First-principles data

hexagonal GaAlIn2Se6 (space group P-6m2) by SevenNet-0 (machine-learned potential) -> E_form -0.50 eV atom⁻¹
ScTiN2 (space group P4/mmm) by PBEsol -> E_form -1.98 eV atom⁻¹
orthorhombic W5Ti2 (space group Fmmm) by BLYP -> E_form -0.05 eV atom⁻¹
HfGeO4 (space group I-4m2) by WC -> E_form -2.54 eV atom⁻¹
monoclinic ordered In0.375Ga0.625N (space group Pm) by LDA (remark: doubtful: it includes the strain energy of another functional's geometry) -> E_form -0.49 eV atom⁻¹
monoclinic ordered Sn0.1875Si0.3125Ge0.5 (space group Cm), Cm ordering, 29% unlike pairs by revPBE (remark: doubtful: it includes the strain energy of another functional's geometry) -> E_form 0.08 eV atom⁻¹
TlSe-type InTlTe2 (space group I4/mcm) by PET-MAD-S 1.6 (machine-learned potential) -> E_form -0.20 eV atom⁻¹
InGa3Se4 (space group P3m1) by PET-OMat-S (machine-learned potential) (remark: doubtful: it includes the strain energy of another functional's geometry) -> E_form -0.54 eV atom⁻¹
orthorhombic SnZrHf2O8 (space group Pmm2) by SevenNet-0 (machine-learned potential) -> E_form -2.98 eV atom⁻¹
trigonal TiSi2C3 (space group P3m1) by optB88-vdW (remark: doubtful: it includes the strain energy of another functional's geometry) -> E_form 0.45 eV atom⁻¹
rhombohedral Sb2Ga3N5 (space group R3m) by PET-OMat-S (machine-learned potential) -> E_form 0.04 eV atom⁻¹
hexagonal Co2Nb (space group P6_3/mmc) by r²SCAN (remark: doubtful: it includes the strain energy of another functional's geometry) -> E_form -0.05 eV atom⁻¹; vs experiment: Co2Nb (Fd-3m): formation enthalpy -13.7 kcal/mol, or -0.198 eV/atom (298 K)
La2PtAgGe2 (space group P-6m2) by PBE -> E_form -0.82 eV atom⁻¹
rhombohedral In2O3 (space group R-3) by LAK (remark: doubtful: it includes the strain energy of another functional's geometry) -> E_form -1.92 eV atom⁻¹; vs experiment: In2O3 (Ia-3): formation enthalpy -925.27 kJ/mol (298 K)
tetragonal Cu3Cl2Br (space group I4/mmm) by PBEsol -> E_form -0.22 eV atom⁻¹
rhombohedral ordered Sc0.8In0.2N (space group R-3m) by r²SCAN (remark: doubtful: it includes the strain energy of another functional's geometry) -> E_form -1.74 eV atom⁻¹